Simulation summary

Compound  Symmetry  Case  Functional  WF [eV]
cubic intermetallic Ta2NbRe  Fm-3m  (110) surface plane  r2SCAN  4.64